Calculated properties

formula  space group  case  method  result
La2ZnGaI  P-6m2  -  r²SCAN  calculated E_gap 0.00 eV
LuNiAs  F-43m  -  r2SCAN, of the electrons alone, at long wavelengths  Δn 0.000; optical refractive index 4.050
MgTa3C4  Pm-3m  -  PBEsol with the coupling to phonons  Sommerfeld coefficient 8.20 mJ/(mol K²)
Na5Cr(PO4)2F2  P-3  -  derived from harmonic phonons (r2SCAN+U, with PBEsol+U's Born charges)  r2SCAN+U lattice heat capacity per unit volume at 298 K in the harmonic approximation 2.58 MJ/(m³·K)
AlMoO4  C2/m  -  r2SCAN+D4  atomic volume 9.8 Å³/atom
Ce2SbON  P4_2/mmc  temperature: 300  Boltzmann equation in PET-OMat, on a structure that the potential relaxed and DFT didn't  relative coherence contribution to the lattice thermal conductivity at 300 K (BTE, machine-learned potential) 2 %; 4-phonon scattering normalised by total scattering for heat-transporting modes at 300 K (phonon Boltzmann equation, MLFF) 11 %; Λ at κ_cum/κL = 0.5 (MLP-based phonon BTE, 300 K) 18.5 nm
Ca5Au3  I4/mcm  -  r²SCAN  total solar absorptance of a smooth, flat surface 30 %; negative of the ratio of the real to the imaginary part of the permittivity at 633 nm 1.06; optical reflectivity at a wavelength of 633 nm 71 %; luminous transmittance in daylight (10 nm film) 44 %; reflectance contrast between polarisations at 633 nm 5 points; median-to-maximum ratio of the plasma frequencies along the three principal axes 1
Ge2SeBr2  R-3m  -  r2SCAN+rVV10  density ρ 4.88 g/cm³; formation energy ΔEcp relative to the most competing phases 55 meV atom⁻¹; cohesive energy per atom 3.14 eV/atom
PdCd2  Pnma  -  DFT-LDA  density ρ 10.79 g/cm³; electronic density of states at the Fermi level N(EF) 0.24 per eV per atom
LiCu2Zn2Ga  P-3m1  -  PBEsol, Reuss's bound at 300 K  PBEsol Reuss bulk modulus KR at 300 K 92 GPa
CuAs2Cl  R3m  -  r²SCAN  ion-clamped dielectric constant 8.24; lowest zone-center optical phonon frequency 53 1/cm; maximum phonon frequency ω_max at Γ (with NAC) 329 1/cm; average frequency ω_avg of the polar lattice vibrations 125 1/cm
PbBi2O3(TeO3)  Cmc2_1  -  r²SCAN  atomic volume 16.1 Å³/atom
Sc3AsS2  Immm  -  r²SCAN  electrical resistivity at 300 K 23.2 uOhm cm
Tl3VO4  P-3  -  r2SCAN+rVV10, averaged at 300 K  avg. mh* 1.08 m_0
TlBa2TeO6  R-3  -  r²SCAN  magnetic moment 0.00 μB/atom
CuFe3O6  C2/m  -  r2SCAN+U  density ρ 5.06 g/cm³; formation energy ΔEcp relative to the most competing phases 183 meV atom⁻¹; electronic density of states at the Fermi level N(EF) 0.03 per eV per atom